Computed values

PBEsol predicts that Pd5S (space group C2/m) has a lattice constant a of 8.933 Å, a lattice constant b of 4.242 Å, a lattice constant c of 5.366 Å, a density of 10.82 g/cm³, a mean distance to the nearest neighbour of 2.432 Å and a β of the conventional cell of 121.7 °.